DFT results

substitutional defect Zr_Se in an unsupported 2H-WSe2 sheet one monolayer thick | HSE06 hybrid DFT (remark: a charge is only barely stable) | most stable charge with Fermi level in mid gap 0.00 e | highest stable charge 1 e | lowest stable charge 0.00 e
AlH3(N(CH3)3) adsorbed on Al-terminated θ-CuAl2(001) precovered with 2.2 hfac per nm², 1.83 nm² cell, hfac: hexafluoroacetylacetonate | RPBE//rev-vdW-DF2 (remark: the same calculation in rev-vdW-DF2 missed its lab check on clean surfaces; the surface itself rearranges; the layer rearranges into a lower form than its reference; the layer has a lower arrangement that the search missed; the search may have missed a lower arrangement of the layer) | adsorption energy (negative if bound) -0.37 eV
In-Ga-O in the amorphous phase (In:Ga at. ratio 3:1), In atom (bonded to 6 O at 2.01 to 2.38 Å), defect-free, quenched sample 5 | LAK on r2SCAN geometries (remark: such values missed their lab check, which had only other elements; a learned potential made the glass) | quadrupole coupling C_Q of ¹¹⁵In -325 MHz
bare TiN(100), O atom (bonded to Mo, and to Ti of the surface) of intact adsorbed MoOCl4, coverage 0.86 per nm² | PBEsol ΔSCF on r2SCAN+rVV10 geometries (remark: not checked against measurements; partly dissociated, with a bond stretched by over 18%; may be in another magnetic state) | core-level O 1s binding-energy shift (relative to O bonded to Mo in gaseous MoOCl4, after adding the adsorbate-free surface's work function) -6.64 eV
amorphous oxide with a metal composition of In:Ga:Zn = 3:2:1, O atom (bonded to 2 Ga and 1 Zn; 2.29 Å from the defect) at interstitial H (charge -1; as H on metal; nearest metals Ga at 1.6 Å, Zn at 1.8 Å, Ga at 2.9 Å, Ga at 3.2 Å and In at 3.4 Å) | r2SCAN meta-GGA (remark: not checked against measurements; a learned potential made the glass; usually not the lowest form at this charge; without the cell's charged background, about 0.2 eV higher per unit of positive charge; with the core hole its sign may differ) | initial-state O 1s binding-energy shift (relative to its element's mean in the defect-free film) 0.05 eV | initial-state O 1s binding-energy shift (relative to the same atom without the defect) -0.24 eV
rocksalt-structured MgO/ZnO superlattice with (001) interfaces, 2 and 1 cation planes in turn, stress-free, space group I4/mmm, pseudocubic axes a ≤ b, single domain at 0 K and fixed strain | DFT (PBEsol) (remark: not checked against measurements; r2SCAN+rVV10 misses the rise in permittivity seen in real (Be,Mg)O films) | permittivity between fields of ±1 MV/cm (normal to the layers) 13.3 | polarization induced by 1 MV/cm (normal to the layers) 1.09 μC/cm² | energy density stored at 1 MV/cm (normal to the layers) 0.55 J/cm³
In-Zn-O in the amorphous phase (In:Zn at. ratio 1:2), O atom (bonded to 1 In and 2 Zn; 3.80 Å from the defect) at interstitial H (charge +1; as a hydroxyl; nearest metals Zn at 2.3 Å, Zn at 2.5 Å, Zn at 2.5 Å, In at 2.6 Å and Zn at 2.7 Å) | r2SCAN meta-GGA (remark: not checked against measurements; a learned potential made the glass; without the cell's charged background, about 0.2 eV higher per unit of positive charge; with the core hole its sign may differ) | initial-state O 1s binding-energy shift (relative to its element's mean in the defect-free film) -0.65 eV | initial-state O 1s binding-energy shift (relative to the same atom without the defect) -0.01 eV
product complex of the gas-phase protolysis Sc(Me-amd)Cp2 + HCl → Sc(Me-amd)CpCl + CpH, singlet; Me-amd: N,N'-dimethylacetamidinate | ωB97X-D3(BJ) | H-C distance (bond that the reaction forms) 1.10 Å | H-C Mayer bond order (bond that the reaction forms) 0.90
t-Hf0.5Zr0.5O2:Tm (P42/nmc) with 6.25% Tm on the cation sublattice and 1.56% charge-compensating V_O on the O sublattice, stress-free, one quasi-random Hf15Zr15Tm2O63 cell | DFT (PBEsol) (remark: the same calculation in r2SCAN+rVV10 missed its lab check) | energy relative to the polar Pca21 phase 19.6 meV per formula unit
H_i close to the Ge(001)–HfO2 boundary, 2.3 Å into the Ge from interface 2, the lower (001) face of Ge against HfO2, bonded to 2 Ge at charge +1, bonded to 1 Ge at charge -1, Fermi level at the VBM of Ge, against H2 molecules | r2SCAN meta-GGA (remark: one site in one model; its depth differs with its charge; not checked against measurements) | formation energy (charge -1) 0.45 eV
ferroelectric Pca2_1 Hf0.5Zr0.5O2(001) film sandwiched between B-terminated ZrB2(0001) electrodes under short-circuit conditions, 8 cation planes thick, ordered alloy, AlB2-type ZrB2 strained to fit the film, abrupt single-domain model, polarization counted from cubic fluorite | RPBE on r2SCAN+rVV10 geometries (remark: the same calculation in r2SCAN+rVV10 missed its lab check; includes any change in the interface's bonding) | change in the electron barrier on polarization switching (pointing away from the electrode minus toward it) -0.78 eV
gas-phase protolysis Cu(acac)2 + CH3CH(CH3)OH → Cu(CH3CH(CH3)O)(acac) + Hacac, Hacac: acetylacetone (enol), acac: acetylacetonate | collision-limit rate theory on r2SCAN-D4//ωB97X-D3(BJ) (remark: the same calculation in ωB97M-V missed its lab check on rates; no saddle was found, and the real rate may be far lower) | log10 of an upper bound on the rate constant in cm³ molecule⁻¹ s⁻¹ (100 °C, high-pressure limit) -21.0 | log10 of an upper bound on the rate constant in cm³ molecule⁻¹ s⁻¹ (200 °C, high-pressure limit) -18.3 | log10 of an upper bound on the rate constant in cm³ molecule⁻¹ s⁻¹ (300 °C, high-pressure limit) -16.6 | log10 of an upper bound on the rate constant in cm³ molecule⁻¹ s⁻¹ (400 °C, high-pressure limit) -15.4
amorphous NbN with one added B atom, relaxed from the largest voids, mean over sites | PBEsol on r2SCAN geometries (remark: the same calculation in r2SCAN missed its lab check; a learned potential made the glass; single hops understate the barrier to diffusion) | barrier of the easiest single hop 1.36 eV | solution energy at the easiest hop's saddle (against bulk B) 1.51 eV
InMe3 adsorbed on hydroxylated monoclinic ZrO2(001), with 7.5 bridging OH per nm², coverage 0.93 per nm², intact | ωB97M-V//r2SCAN+rVV10 (remark: not checked against measurements) | adsorption energy (negative if bound) -1.21 eV
RhSi (rhodium monosilicide) (Pnma), interstitial Ar (Ar_i) diffusion, at rest Ar takes a site of Si and pushes that atom out, in the slowest direction, along [100] | PBEsol + harmonic transition-state theory on rescaled r2SCAN geometries and vibrations (remark: not checked against measurements; the small cell strains the interstitial, raising its energy; the small cell strains the saddle, raising its energy; one saddle of the network is mostly a move of host atoms, with an assumed prefactor; a lower path may have been missed; most of the impurity would be trapped at vacancies, so a measured diffusivity would be lower) | log10 of the diffusivity in m²/s (100 °C) -31.0 | log10 of the diffusivity in m²/s (400 °C) -19.9 | log10 of the diffusivity in m²/s (800 °C) -14.8 | activation energy of diffusion (Arrhenius slope at 400 °C) 1.84 eV | log10 of the diffusion prefactor D0 in m²/s (400 °C) -6.1
rearranged amorphous Al2O3 with F, one impact of a neutral 15 eV Ar atom, incident along the normal, on a line that passes 1.32 Å from F 0.7 Å above the top and 1.45 Å from Al 0.5 Å below the top, slab at 0 K, depths below the host's highest atom, negative above it | r2SCAN molecular dynamics (remark: one trajectory, not a mean; a learned potential made the glass) | gain in potential energy (at 232.2 fs) 4.27 eV